DFT results

thallium tin chloride TlSnCl3 in R-3, neutral Tl antisite on the Sn site, relative to the pure elements, supercell of 30 atoms by r²SCAN+rVV10 -> defect formation energy 0.5 eV
barium magnesium gold silicide Ba2MgAu6Si in R-3m, In atom occupying an Au lattice site, 1 out of 18 by r²SCAN -> cell length a 6.838 Å, lattice constant c 18.49 Å, average bond length at the dopant site (6 nearest neighbors) 2.935 Å, atomic volume change ΔΩ/Ω_0 1.203 %
zirconium tantalum carbide ZrTaC, film with its surfaces parallel to the (110) planes, ≈9-Å-thick layer, indices in the ordered crystal's lattice basis by PBEsol -> work function Φ 3.0 eV
Si3CGe2 in P3m1 by LDA -> DOS near E_F (about ±0.2 eV) 0.137 states/eV per atom
ZrPo(10-10) surface in P6_3/mmc, 9.8 Å thick layer by PBEsol -> DOS near E_F (about ±0.2 eV) 0.773 states/eV per atom
Ga8Te3Se3S2 in Cm, Sn atom occupying a Ga lattice site (site 4 of 8), 1 out of 16 by PET-OMAD-S+D3(BJ) (machine-learned potential) -> substitutional energy 1.0 eV
ScNi2Al3 intermetallic in P6_3/mmc, Cu atom occupying a Ni lattice site, 1 out of 16 by AM05 -> DOS near E_F (about ±0.4 eV) 0.439 states/eV per atom
MgNi6P4 in P-6m2 by r²SCAN-L (remark: doubtful: it includes the strain energy of another functional's geometry) -> ΔH_f -0.5 eV atom⁻¹
Mg2CuAl intermetallic in P4mm, (110) surface, 8.5 Å thick layer by HSE06 -> computed electronic band gap 0.0 eV
ZrW2MoN2 in P4mm, (110) surface, 6.4 Å film by r²SCAN -> DOS near E_F (about ±0.2 eV) 0.648 states/eV per atom
TiNbCo6 in Fm-3m, Hf substituting for Ti, 1 in 4 by r²SCAN -> DOS near E_F (about ±0.4 eV) 0.984 states/eV per atom
LiCa2NSe in P4/mmm, neutral Li antisite on the Ca site, 40 atoms per supercell by HSE06 (remark: doubtful) -> total spin moment m_s of the cell 0.249 Bohr magnetons, largest single-site spin moment (m_max) 0.077 Bohr magnetons
Hg3AsS4Br in P63mc, Bi substituting for Hg, 1 in 12 by PBEsol (remark: doubtful) -> substitutional energy 0.9 eV
Rb2TcBr2I4 in C2/m by HSE06 (remark: doubtful: it includes the strain energy of another functional's geometry) -> ΔH_f -0.9 eV atom⁻¹
Ag2In2GaSn3 intermetallic in C222 by PBEsol -> ΔH_f 0.1 eV atom⁻¹
FePtMn3Ni3 intermetallic in Pm by PET-OMat-S (machine-learned potential) -> volume 12 Å^3/atom
Sr4Pd8In3Ga intermetallic in Fmm2 by PET-OMat-S (machine-learned potential) -> ΔH_f -0.7 eV atom⁻¹
Sc3Ru3BP2 in P-62m, Cu atom occupying a Ru lattice site, with 11.1% copper by HSE06 -> DOS near E_F (about ±0.4 eV) 0.219 states/eV per atom
In5Al2NP6 in Cm by LDA (remark: doubtful: it includes the strain energy of another functional's geometry) -> ΔH_f -0.3 eV atom⁻¹
MgHg3Te4 in R3m by HSEsol -> computed min. direct gap 0.292 eV
CaMgAuIn intermetallic in C2/m, (110) surface, 4.1 Å thick layer by r²SCAN -> computed electronic band gap 0.0 eV
YV2Al4 intermetallic in I4/mmm, neutral missing vanadium atom, 28 atoms per supercell by r²SCAN (remark: doubtful: the cells may be in different spin or electronic states, so their differences needn't come from the stated change) -> DOS near E_F (about ±0.4 eV) 0.503 states/eV per atom
Ti4Nb3 in I4/mmm, (110) surface, 4.6 Å film by PBEsol -> work function Φ 4.4 eV
HgAsP in R3m, Se atom occupying a P lattice site, 1 out of 16 by HSE06 -> computed width of the largest electronic gap close to E_F 0.259 eV